Calculated properties

r2SCAN+rVV10 run on rhombohedral Cs3La2Br9 (R-3c) finished: Bader volume averaged over Cs sites = 40.5 Å^3, Bader volume averaged over La sites = 21.9 Å^3, Bader volume averaged over Br sites = 41.3 Å^3
r2SCAN+U run on orthorhombic CuSeO3 (Pbca) finished: Bader volume averaged over Cu sites = 10.5 Å^3, Bader volume averaged over Se sites = 14.0 Å^3, Bader volume averaged over O sites = 13.3 Å^3
DFT (r2SCAN) run on hexagonal HfAu2Zn (P63/mmc) finished: Bader volume averaged over Hf sites = 14.3 Å^3, Bader volume averaged over Au sites = 22.2 Å^3, Bader volume averaged over Zn sites = 13.5 Å^3
DFT (r2SCAN) run on cubic La3Pd4Al4 (I-43m) finished: Bader volume averaged over La sites = 24.2 Å^3, Bader volume averaged over Pd sites = 31.8 Å^3, Bader volume averaged over Al sites = 9.9 Å^3
DFT (r2SCAN) run on Sc2SnP (R-3m) finished: Bader volume averaged over Sc sites = 11.7 Å^3, Bader volume averaged over Sn sites = 36.1 Å^3, Bader volume averaged over P sites = 27.2 Å^3
DFT (r2SCAN) run on orthorhombic FeNi2Ir (Pmmn) finished: Bader volume averaged over Fe sites = 9.7 Å^3, Bader volume averaged over Ni sites = 10.6 Å^3, Bader volume averaged over Ir sites = 17.0 Å^3
r2SCAN+rVV10 run on In5Bi2Te (Cm) finished: Bader volume averaged over In sites = 26.0 Å^3, Bader volume averaged over Bi sites = 33.0 Å^3, Bader volume averaged over Te sites = 36.1 Å^3
r2SCAN+rVV10 run on Cu2MnSiTe4 (I-42m) finished: Bader volume averaged over Cu sites = 16.7 Å^3, Bader volume averaged over Mn sites = 17.2 Å^3, Bader volume averaged over Si sites = 17.1 Å^3, Bader volume averaged over Te sites = 36.7 Å^3
DFT (r2SCAN) run on tetragonal CaPd2O4 (I41/a) finished: Bader volume averaged over Ca sites = 11.3 Å^3, Bader volume averaged over Pd sites = 13.2 Å^3, Bader volume averaged over O sites = 11.8 Å^3
r2SCAN+U run on rhombohedral Ca2MnPuO6 (R-3) finished: Bader volume averaged over Ca sites = 12.1 Å^3, Bader volume averaged over Mn sites = 6.8 Å^3, Bader volume averaged over Pu sites = 15.6 Å^3, Bader volume averaged over O sites = 13.3 Å^3
DFT (r2SCAN) run on triclinic Rb2AgEuF6 (P-1) finished: Bader volume averaged over Rb sites = 26.5 Å^3, Bader volume averaged over Ag sites = 19.1 Å^3, Bader volume averaged over Eu sites = 15.2 Å^3, Bader volume averaged over F sites = 16.8 Å^3
DFT (r2SCAN) run on Ni4Rh4Zn (I4/mmm) finished: Bader volume averaged over Ni sites = 10.9 Å^3, Bader volume averaged over Rh sites = 14.7 Å^3, Bader volume averaged over Zn sites = 10.5 Å^3
DFT (r2SCAN) run on V3C (Pnma) finished: Bader volume averaged over V sites = 10.9 Å^3, Bader volume averaged over C sites = 10.9 Å^3
r2SCAN+rVV10 run on monoclinic KLiHfTe3 (P21/m) finished: Bader volume averaged over K sites = 22.6 Å^3, Bader volume averaged over Li sites = 3.7 Å^3, Bader volume averaged over Hf sites = 15.2 Å^3, Bader volume averaged over Te sites = 47.7 Å^3
r2SCAN+rVV10 run on tetragonal Ba8Bi4OF2 (I4/mmm) finished: Bader volume averaged over Ba sites = 29.4 Å^3, Bader volume averaged over Bi sites = 60.8 Å^3, Bader volume averaged over O sites = 17.4 Å^3, Bader volume averaged over F sites = 14.0 Å^3
r2SCAN+rVV10 run on rhombohedral K2CdZr3S8 (R3m) finished: Bader volume averaged over K sites = 22.4 Å^3, Bader volume averaged over Cd sites = 16.2 Å^3, Bader volume averaged over Zr sites = 12.4 Å^3, Bader volume averaged over S sites = 31.5 Å^3
DFT (r2SCAN) run on tetragonal Y4Rh3Pd (P4/mmm) finished: Bader volume averaged over Y sites = 14.8 Å^3, Bader volume averaged over Rh sites = 26.0 Å^3, Bader volume averaged over Pd sites = 25.1 Å^3
DFT (r2SCAN) run on tetragonal Sc2Ni2Rh4P (I4/mmm) finished: Bader volume averaged over Sc sites = 10.2 Å^3, Bader volume averaged over Ni sites = 13.0 Å^3, Bader volume averaged over Rh sites = 18.1 Å^3, Bader volume averaged over P sites = 11.1 Å^3
DFT (r2SCAN) run on trigonal LiBa3Tc2O9 (P-3m1) finished: Bader volume averaged over Li sites = 3.2 Å^3, Bader volume averaged over Ba sites = 21.1 Å^3, Bader volume averaged over Tc sites = 9.2 Å^3, Bader volume averaged over O sites = 12.6 Å^3
DFT (r2SCAN) run on Y2Ni4Ga3Sn (P-4m2) finished: Bader volume averaged over Y sites = 15.6 Å^3, Bader volume averaged over Ni sites = 16.3 Å^3, Bader volume averaged over Ga sites = 16.7 Å^3, Bader volume averaged over Sn sites = 20.8 Å^3
DFT (r2SCAN) run on monoclinic Yb2Si2O7 (C2/m) finished: Bader volume averaged over Yb sites = 12.8 Å^3, Bader volume averaged over Si sites = 2.7 Å^3, Bader volume averaged over O sites = 15.4 Å^3
DFT (r2SCAN) run on Ti6IrZn5 (Cmmm) finished: Bader volume averaged over Ti sites = 11.2 Å^3, Bader volume averaged over Ir sites = 25.5 Å^3, Bader volume averaged over Zn sites = 17.7 Å^3
DFT (r2SCAN) run on monoclinic Ge14Si17P (Pm) finished: Bader volume averaged over Ge sites = 22.8 Å^3, Bader volume averaged over Si sites = 19.3 Å^3, Bader volume averaged over P sites = 26.6 Å^3
DFT (r2SCAN) run on Bi2W3O10(TeO3)2 (C2/c) finished: Bader volume averaged over Bi sites = 17.1 Å^3, Bader volume averaged over W sites = 9.0 Å^3, Bader volume averaged over Te sites = 18.9 Å^3, Bader volume averaged over O sites = 13.8 Å^3
DFT (r2SCAN) run on monoclinic V6Mo3Cr (P21/m) finished: Bader volume averaged over V sites = 11.6 Å^3, Bader volume averaged over Mo sites = 18.2 Å^3, Bader volume averaged over Cr sites = 14.4 Å^3
r2SCAN+rVV10 run on orthorhombic SiSe2 (Ibam) finished: Bader volume averaged over Si sites = 8.3 Å^3, Bader volume averaged over Se sites = 37.8 Å^3
r2SCAN+rVV10 run on Ruddlesden–Popper Cs2SnI4 finished: Bader volume averaged over Cs sites = 43.4 Å^3, Bader volume averaged over Sn sites = 23.4 Å^3, Bader volume averaged over I sites = 55.6 Å^3
DFT (r2SCAN) run on orthorhombic Ti6Fe5Ru (Immm) finished: Bader volume averaged over Ti sites = 9.4 Å^3, Bader volume averaged over Fe sites = 16.0 Å^3, Bader volume averaged over Ru sites = 19.9 Å^3
r2SCAN+rVV10 run on CeBrCl3 (C2/m) finished: Bader volume averaged over Ce sites = 17.4 Å^3, Bader volume averaged over Br sites = 32.9 Å^3, Bader volume averaged over Cl sites = 28.0 Å^3
r2SCAN+U run on monoclinic Li3Mn5Cr3O16 (Cm) finished: Bader volume averaged over Li sites = 3.1 Å^3, Bader volume averaged over Mn sites = 6.7 Å^3, Bader volume averaged over Cr sites = 7.7 Å^3, Bader volume averaged over O sites = 12.9 Å^3
DFT (r2SCAN) run on cubic NpIr2 (Fd-3m) finished: Bader volume averaged over Np sites = 18.4 Å^3, Bader volume averaged over Ir sites = 17.9 Å^3
r2SCAN+rVV10 run on orthorhombic RbGdMgTe3 (Cmcm) finished: Bader volume averaged over Rb sites = 29.9 Å^3, Bader volume averaged over Gd sites = 18.9 Å^3, Bader volume averaged over Mg sites = 7.0 Å^3, Bader volume averaged over Te sites = 52.7 Å^3